First-principles data

atomic Br adsorbate/Mo(321) system
functional: rev-vdW-DF2
zero-point energy change on adsorption: 0.02 eV
net Bader charge on the adsorbate: -0.52 e
work function change on adsorption (one adsorbate per 1.11 nm²): 0.14 eV
highest harmonic wavenumber of the adsorbate: 172 cm-1